Calculated properties

According to LAK on r2SCAN geometries, an In atom (bonded to 5 O at 2.06 to 2.23 Å) in a-In–Ga–Zn–O with cation ratio In:Ga:Zn = 2:1:2 (defect-free, quenched sample 4) (remark: such values missed their lab check, which had only other elements; a learned potential made the glass) has a ¹¹⁵In NQCC (C_Q) of 83 MHz.

According to LAK on r2SCAN geometries, an In atom (bonded to 6 O; 3.92 Å from the defect) at an O vacancy (charge 0; the missing O was bonded to 4 In; nearest metals In at 1.6 Å, In at 2.0 Å, In at 2.2 Å, In at 2.6 Å and Ga at 3.7 Å) in a-In–Ga–Zn–O with cation ratio In:Ga:Zn = 4:1:1 (remark: such values missed their lab check, which had only other elements; a learned potential made the glass; it may ionize in a larger cell) has a ¹¹⁵In NQCC (C_Q) of 261 MHz.